DFT results

r²SCAN run on strontium nickel ruthenium boride (SrNiRuB₂) in I4̄m2, #119 finished: lightness in the CIE L*a*b* color space = 72, colour parameter a* = 3, CIELAB yellow-blue coordinate b* = 7, chroma (C*_ab) = 8
r²SCAN run on intermetallic Sc₃RuAg₂ in P4/mmm, #123 finished: lightness in the CIE L*a*b* color space = 73, colour parameter a* = 3, CIELAB yellow-blue coordinate b* = 7, chroma (C*_ab) = 8
r²SCAN run on intermetallic Ni₃Ga₂ in R3̄m, #166 finished: lightness in the CIE L*a*b* color space = 73, colour parameter a* = 6, CIELAB yellow-blue coordinate b* = 10, chroma (C*_ab) = 12
r²SCAN run on MgZr2Ga2 in P4/mbm finished: lightness in the CIE L*a*b* color space = 78, colour parameter a* = 4, CIELAB yellow-blue coordinate b* = 5, chroma (C*_ab) = 6
r²SCAN run on RhInGa in P-62m finished: lightness in the CIE L*a*b* color space = 80, colour parameter a* = 3, CIELAB yellow-blue coordinate b* = 11, chroma (C*_ab) = 11
r²SCAN run on Ca3Ag2In7 in R-3m finished: lightness in the CIE L*a*b* color space = 84, colour parameter a* = 1, CIELAB yellow-blue coordinate b* = 2, chroma (C*_ab) = 2
r²SCAN run on intermetallic BaHgIn₃ in I4mm, #107 finished: lightness in the CIE L*a*b* color space = 81, colour parameter a* = 0.00, CIELAB yellow-blue coordinate b* = -4, chroma (C*_ab) = 4
r²SCAN run on intermetallic CaCuAl₄ in Cmcm, #63 finished: lightness in the CIE L*a*b* color space = 85, colour parameter a* = 0.00, CIELAB yellow-blue coordinate b* = -1, chroma (C*_ab) = 1
r²SCAN run on intermetallic Y₂Au₄Ga₅ in Fmmm, #69 finished: lightness in the CIE L*a*b* color space = 84, colour parameter a* = 1, CIELAB yellow-blue coordinate b* = 3, chroma (C*_ab) = 3
r²SCAN run on intermetallic Fe₂Ni₃Rh in Cmmm, #65 finished: lightness in the CIE L*a*b* color space = 85, colour parameter a* = -1, CIELAB yellow-blue coordinate b* = 1, chroma (C*_ab) = 1
r²SCAN run on ordered Hf₀.₂₅Zr₀.₇₅ in Pmmn, #59 finished: lightness in the CIE L*a*b* color space = 83, colour parameter a* = -2, CIELAB yellow-blue coordinate b* = 1, chroma (C*_ab) = 3
r2SCAN+rVV10 run on B2 PuTe finished: lightness in the CIE L*a*b* color space = 62, colour parameter a* = -1, CIELAB yellow-blue coordinate b* = -3, chroma (C*_ab) = 3
r²SCAN run on intermetallic Ca₅LaMg₆ in Immm, #71 finished: lightness in the CIE L*a*b* color space = 82, colour parameter a* = -3, CIELAB yellow-blue coordinate b* = 7, chroma (C*_ab) = 8
r²SCAN run on intermetallic SrLa₃Au₄ in P4/mmm, #123 finished: lightness in the CIE L*a*b* color space = 84, colour parameter a* = -7, CIELAB yellow-blue coordinate b* = 23, chroma (C*_ab) = 24
r²SCAN run on Sc4AgAuGa2 in R-3m finished: lightness in the CIE L*a*b* color space = 73, colour parameter a* = -1, CIELAB yellow-blue coordinate b* = 1, chroma (C*_ab) = 2
r²SCAN run on intermetallic TiAgZn₂ in Fm3̄m, #225 finished: lightness in the CIE L*a*b* color space = 74, colour parameter a* = -3, CIELAB yellow-blue coordinate b* = 9, chroma (C*_ab) = 9